| Crystal | Space group | Functional | Result |
|---|---|---|---|
| rhombohedral Sc2AsTe | R-3m, no. 166 | r2SCAN | ε2 at 0.5 eV excluding the intraband (Drude) term 5.3; ε2 at 0.75 eV excluding the intraband (Drude) term 2.2; ε2 at 1 eV excluding the intraband (Drude) term 1.8; ε2 at 1.25 eV excluding the intraband (Drude) term 6.7; ε2 at 1.5 eV excluding the intraband (Drude) term 9.4; ε2 at 2 eV excluding the intraband (Drude) term 7.7 |
| hexagonal SrAuSn | P-6m2, no. 187 | r2SCAN | spectral extent of optical hyperbolicity 0.20 eV; absorptive part ε2 of the interband dielectric function averaged from 800 to 2500 nm 11 |